Computed values

## SrVAlS4 (space group #125)
PET-OMat-S (machine-learned potential) results
Hill shear modulus: 13.14 GPa
Young's modulus (Voigt–Reuss–Hill average): 34.72 GPa
C11: 49.46 GPa
C12: 20.16 GPa
C13: 17.85 GPa
C33: 87.86 GPa

## Ga2Al3BAs6 (space group #8)
DFT-PBEsol results
direction-averaged hole mass m_h (harmonic mean): 0.163 m₀

## Ni2Co5Cu (space group #65)
DFT-HSE06 results
magnetization M: 1.4 μ_B/atom

## Si3As4 (space group #215), -3% uniaxial deformation along [111]
GLLB-SC results
calculated direct band gap: 0.728 eV

## NbAlRu (space group #51)
DFT-PBEsol results
lowest zone-centre optic mode frequency (negative when imaginary): 83.96 cm^-1

## USbAsO6, sheet
DFT-r2SCAN results
calculated VBM–CBM gap: 2.4 eV

## C10H8Br2F2Sb2Pt (space group #2), (100) biaxial strain, ε = +1%
rVV10 results
average volume per atom: 14 Å³ per atom

## Ge2H6O2S (space group Cmcm), -0.75% uniaxial strain along [010]
PBEsol+D3(BJ) results
direction-averaged hole mass m_h (harmonic mean): 1.452 m₀

## ScRh2Ga4 (space group #166)
r2SCAN+rVV10 results
formation energy from the elements: -0.7 eV atom⁻¹

## Mg3Cd2HgTe6 (space group #8)
DFT-r2SCAN results
electron band mass: 0.14 m₀

## BaSrYSbO6 (space group #82)
DFT-PBEsol results
average volume per atom: 14 Å³ per atom

## Li2InBS4 (space group #82)
DFT-HSE06 results
average volume per atom: 19 Å³ per atom